DFT results

With DD-PBE0 on HSE06 geometries, we obtain for a pair made of a zirconium-on-indium substitution and an indium monovacancy (ZrIn–VIn) in bixbyite diindium trioxide (charge -1, spin 1/2, on the In site with 6 O at a mean 2.18 Å and the In site with 6 O at a mean 2.19 Å, about C1 symmetry, nucleus: In with 6 O at 2.14 to 2.20 Å, 4.51 Å from the atom with the most spin) (remark: this charge is never the stable one) a NQCC of ¹¹⁵In of 149 MHz and an integrated spin magnetization in the atom's Voronoi volume of 0.000 electrons.